According to RPBE//r²SCAN+rVV10, the reaction 1/2 O2(g) → O(surface) on initially bare TiN(100), after adsorbing 2.8 O per nm² (0.71 nm² cell) (remark: not checked against measurements; a rebuilt layer, which a real surface needn't reach) has an average ΔE of reaction over the coverage range from zero to the present coverage of -2.75 eV and an average reaction energy from 1.4 per nm² to this coverage of -2.61 eV.
According to hybrid DFT (HSE06), an interstitial Co atom in rhombohedral AlF3 (with the pure elements as reservoirs) (remark: a lower state may be missing; the guest may have taken a host atom's site; a hybrid suits this metal reservoir poorly; not checked against measurements) has a ΔEf(q = +3) with the Fermi energy at the VBM of -8.94 eV.